Crystal, Symmetry, System, Method, Remark, Result
ScPdGa, Pnma, -, HSE06 hybrid DFT, -, density of states within about 0.4 eV of the Fermi energy 0.374 states/eV per atom
TaCu3Zn2, P4/mmm, "Ti substituting for Ta, 1 in 4", r²SCAN+SOC, -, density of states within about 0.4 eV of the Fermi energy 0.435 states/eV per atom
V₅MnSi₂, P4̄m2, -, HSEsol, "doubtful: the average over energy may be far from the value at the Fermi level itself, and can even change the other way", density of states within about 0.4 eV of the Fermi energy 0.446 states/eV per atom
Ag4Cu, I4/mmm, "Au substituting for Ag (next to 8 Ag and 4 Cu), 1 in 20", MS1, -, density of states within about 0.4 eV of the Fermi energy 0.255 states/eV per atom
1T-VS₂, P3̄m1, "Al_V, 1 in 9", r²SCAN+D3(BJ), -, density of states within about 0.4 eV of the Fermi energy 0.451 states/eV per atom; spin polarization ratio near the Fermi energy 67.99 %; M_tot per cell 7.173 Bohr magnetons; largest on-site spin moment 1.127 Bohr magnetons
HfTi3Al2, P-3m1, "Ga substituting for Al, 1 in 12", r²SCAN+rVV10, -, density of states within about 0.4 eV of the Fermi energy 0.918 states/eV per atom
Ni₂GeS₄, Fd3̄m, -, DFT (PBEsol), -, density of states within about 0.4 eV of the Fermi energy 0.652 states/eV per atom
FeSi-type PdAl, -, "Mn_Pd, 1 in 32", r²SCAN+rVV10, -, density of states within about 0.4 eV of the Fermi energy 0.216 states/eV per atom; spin polarization ratio near the Fermi energy -8.81 %; M_tot per cell 4.232 Bohr magnetons; largest on-site spin moment 3.908 Bohr magnetons